Computed values

When rhombohedral graphite (carbon) (uniaxially strained by -0.5% along [11-20]) is calculated with r2SCAN+rVV10, the strain energy E_s is 0.773 meV/atom and the applied uniaxial stress (σ > 0 for tension) is -5.419 GPa.

We ran rev-vdW-DF2 on rhombohedral GaAuSTe (R3m) and found that its heat of formation is -0.12 eV/atom.

We ran GLLB-SC on orthorhombic SnBa₃Te₄ (Pmm2) and found that its conduction-band effective mass is 0.78 m_0.

We ran SCAN on cubic Zn₆NAsBi₂ (Fm-3m) (remark: doubtful: it includes the strain energy of another functional's geometry) and found that its heat of formation is 0.30 eV/atom.

We ran PET-OMat-S (machine-learned potential) on YRhH6 (R-3m) and found that its elastic tensor component C44 is 27.89 GPa, its Poisson's ratio from the Hill-averaged bulk and shear moduli is 0.258, its polycrystalline longitudinal sound velocity is 4.887 km s⁻¹, its aggregate shear-wave velocity V_S is 2.793 km s⁻¹ and its Debye temperature Θ_D from the average sound velocity is 456.9 K.

When V4Cr (R-3m) (-3% uniaxial strain along [0001]) is calculated with BEEF-vdW, the DOS near E_F (about ±0.2 eV) is 1.535 states/eV per atom, the strain energy E_s is 4.146 meV/atom and the applied uniaxial stress (σ > 0 for tension) is -2.730 GPa.

We ran SevenNet-0 (machine-learned potential) on rhombohedral Hg₄Mg₃Se₂Te₅ (R3m) and found that its heat of formation is -0.55 eV/atom.

We ran DFT-LDA on tetragonal Co₃NbSi₂ (P4/mmm) (remark: doubtful: the smearing may have much effect on the result) and found that its net spin moment is 0.00 μB per atom.

When rhombohedral AgRhF₆ (R-3) is calculated with SevenNet-0 (machine-learned potential) (remark: doubtful: it relaxed to a cell whose proportions differ from the given one's by over 8%), the elastic tensor component C44 is 11.00 GPa, the Poisson's ratio from the Hill-averaged bulk and shear moduli is 0.280, the polycrystalline longitudinal sound velocity is 2.286 km s⁻¹, the aggregate shear-wave velocity V_S is 1.263 km s⁻¹ and the Debye temperature Θ_D from the average sound velocity is 168.3 K.

When orthorhombic BiNa₂Rb (Pmmn) is calculated with vdW-DF-cx, the calculated energy band gap is 0.00 eV.

When rhombohedral GaAg₂CuLa₄ (R-3m) is calculated with SevenNet-l3i5 (machine-learned potential), the VRH shear modulus G is 13.43 GPa, the Hill Young's modulus E_H is 36.81 GPa, the elastic tensor component C11 is 66.86 GPa, the elastic tensor component C12 is 40.64 GPa, the elastic tensor component C13 is 35.44 GPa and the elastic tensor component C33 is 69.18 GPa.

We ran HSE06 hybrid DFT on orthorhombic KCsS (Pnma) and found that its conduction-band effective mass is 0.30 m_0.

When trigonal Al₂In₄P₃As₃ (P3m1) is calculated with GAM, the bulk elastic modulus is 55 GPa.

When tetragonal SrBaCl₄ (P4/mmm) ((110)-plane biaxial strain: +1.6%) is calculated with HSE06+BSE, the E_b (lowest direct exciton) is 0.784 eV and the n(589 nm) with excitonic effects is 1.848.

When rhombohedral In₄TlI₅ (R-3m) is calculated with r2SCAN meta-GGA, the bulk elastic modulus is 16 GPa.

We ran MS-B86bl on tetragonal Mo₃Ru₅ (P4/mmm) (remark: doubtful) and found that its DOS near E_F (about ±0.2 eV) is 0.919 states/eV per atom.